First-principles data

formula, system, method, remark, result
PH3 adsorbed on α-cristobalite SiO2(101) with 4.9 OCH3 per nm², "coverage 0.61 per nm², intact", r2SCAN+rVV10, -, surface deformation energy 0.06 eV; adsorbate contribution to the deformation energy 0.00 eV; interaction energy of the deformed adsorbate and surface -0.26 eV; nonlocal correlation contribution to the adsorption energy (dispersion) -0.17 eV; change in zero-point energy upon adsorption 0.05 eV; highest harmonic wavenumber of the adsorbate 2415 cm-1
"acetic acid adsorbed on hydroxylated monoclinic ZrO2(-111), with 2.3 terminal OH, 2.3 bridging OH and 2.3 H2O per nm²", "coverage 0.75 per nm², intact", r2SCAN+rVV10, "at best metastable, as a reacted form is lower in r2SCAN+rVV10", surface deformation energy 0.35 eV; adsorbate contribution to the deformation energy 0.34 eV; interaction energy of the deformed adsorbate and surface -2.15 eV; nonlocal correlation contribution to the adsorption energy (dispersion) -0.28 eV
"atomic N adsorbed on AlN(10-10), with one NH2 on each top Al and one H on each top N", surface coverage 1.08 /nm², r2SCAN+rVV10, "at best metastable, as a reacted form is lower in r2SCAN+rVV10", surface deformation energy 0.00 eV; interaction energy of the deformed adsorbate and surface -0.19 eV; nonlocal correlation contribution to the adsorption energy (dispersion) -0.08 eV; change in zero-point energy upon adsorption 0.01 eV; highest harmonic wavenumber of the adsorbate 109 cm-1
"SiMe3Cl adsorbed on hydroxylated MgO(111), with 13.1 bridging OH per nm²", "molecular adsorption, coverage 1.09 nm⁻²", r2SCAN+rVV10, -, surface deformation energy 0.06 eV; adsorbate contribution to the deformation energy 0.00 eV; interaction energy of the deformed adsorbate and surface -0.53 eV; nonlocal correlation contribution to the adsorption energy (dispersion) -0.30 eV
"SiH2I2 adsorbed on GaN(0001), with OH on three in four of the top Ga atoms and H2O on the rest", "coverage 0.95 per nm², intact", r2SCAN+rVV10, "the slab has an unscreened polarization field; the surface is metastable, as it has a lower form; at best metastable, as a reacted form is lower in r2SCAN+rVV10; a bond of the surface opens", surface deformation energy 1.46 eV; adsorbate contribution to the deformation energy 2.18 eV; interaction energy of the deformed adsorbate and surface -4.48 eV; nonlocal correlation contribution to the adsorption energy (dispersion) -0.49 eV; change in zero-point energy upon adsorption 0.07 eV; highest harmonic wavenumber of the adsorbate 2215 cm-1
SiH3(NiPr2) on hydroxylated monoclinic HfO2(001) with 7.6 bridging OH per nm², "molecular adsorption, coverage 0.95 nm⁻²", r2SCAN+rVV10, -, surface deformation energy 0.76 eV; adsorbate contribution to the deformation energy 2.06 eV; interaction energy of the deformed adsorbate and surface -3.87 eV; nonlocal correlation contribution to the adsorption energy (dispersion) -0.63 eV
"GaMe3 adsorbed on fluorinated wurtzite ZnO(0001), with 5.6 bridging F per nm²", "molecular adsorption, coverage 0.92 nm⁻²", r2SCAN+rVV10, the slab has an unscreened polarization field, surface deformation energy 0.20 eV; adsorbate contribution to the deformation energy 0.29 eV; interaction energy of the deformed adsorbate and surface -1.83 eV; nonlocal correlation contribution to the adsorption energy (dispersion) -0.43 eV